Crystal; Symmetry; Theory; Remark; Formation energy [eV/atom]
Ti2NbRu3; P4/mmm; BEEF-vdW; doubtful: it includes the strain energy of another functional's geometry; -0.58